formula, system, theory, remark, log10 of the desorption rate constant in s⁻¹ (200 °C), log10 of the desorption rate constant in s⁻¹ (300 °C), log10 of the desorption rate constant in s⁻¹ (400 °C)
NH₃/D0_23-ZrAl₃(110) (Al-terminated), -, detailed balance with unit sticking on rev-vdW-DF2, this method missed its lab check on binding energies, 6.1, 7.6, 8.6
AlClF2 adsorbed on Al-terminated NiAl(100), -, detailed balance with unit sticking on RPBE//rev-vdW-DF2, the same calculation in rev-vdW-DF2 missed its lab check on binding energies, -3.9, -0.3, 2.2
adsorbed AlH₃(N(CH₃)₃) on Pt(111), -, detailed balance with unit sticking on optB88-vdW//rev-vdW-DF2, the same calculation in rev-vdW-DF2 missed its lab check on binding energies, 9.4, 10.4, 11.1
HBr on a ScSi(010) surface terminated by both Sc and Si atoms (indexed with c < a < b), -, detailed balance with unit sticking on rev-vdW-DF2, "this method missed its lab check on binding energies; some starts fell apart, so it may be short-lived", 9.8, 10.6, 11.1
Al(N(CH3)2)2(EtCp) adsorbed on Al-terminated Ni2Al3(10-11), -, detailed balance with unit sticking on RPBE//rev-vdW-DF2, "the same calculation in rev-vdW-DF2 missed its lab check on binding energies; an adsorbate's ring lies on the surface, and has nearly left its metal", 9.6, 11.8, 13.3
HMe-amd adsorbed on Ni/Si-terminated NiSi(010) (axes b < a < c), "HMe-amd: N,N'-dimethylacetamidine", detailed balance with unit sticking on r²SCAN+rVV10//rev-vdW-DF2, the same calculation in rev-vdW-DF2 missed its lab check on binding energies, -8.2, -3.3, 0.1
CH4 adsorbed on Ir(100), -, detailed balance with unit sticking on optB88-vdW//rev-vdW-DF2, the same calculation in rev-vdW-DF2 missed its lab check on binding energies, 10.8, 11.0, 11.1
SiHF₃ adsorbate on Rh(100), -, detailed balance with unit sticking on rev-vdW-DF2, "this method missed its lab check on binding energies; some starts fell apart, so it may be short-lived", 13.4, 13.5, 13.6
Cu(P(CH3)3)Cp adsorbed on Al/Cu-terminated η2-CuAl(001) (axes b < c < a), -, detailed balance with unit sticking on optB88-vdW//rev-vdW-DF2, the same calculation in rev-vdW-DF2 missed its lab check on binding energies, -3.1, 0.6, 3.1
SiH₃Br adsorbed on tetragonal MoSi₂(110) with mixed Mo/Si termination, -, detailed balance with unit sticking on optB88-vdW//rev-vdW-DF2, the same calculation in rev-vdW-DF2 missed its lab check on binding energies, -1.3, 1.8, 3.9
C₂H₆(ads) on RuAl(110) with Al/Ru termination, -, detailed balance with unit sticking on r²SCAN+rVV10//rev-vdW-DF2, the same calculation in rev-vdW-DF2 missed its lab check on binding energies; the slab's lower magnetic state isn't used, 10.2, 10.9, 11.4
adsorbed CuCl on θ-CuAl₂(101) with mixed Al/Cu termination, -, detailed balance with unit sticking on rev-vdW-DF2, this method missed its lab check on binding energies, -20.5, -14.2, -9.8
SiI₃N(CH₃)₂ adsorbed on the (131) surface of C54-phase TiSi₂ with mixed Si/Ti termination (lattice parameters a < b < c), -, detailed balance with unit sticking on optB88-vdW//rev-vdW-DF2, "the same calculation in rev-vdW-DF2 missed its lab check on binding energies; an adsorbed state has a lower form, perhaps behind a barrier; some starts fell apart, so it may be short-lived", -2.2, 1.3, 3.7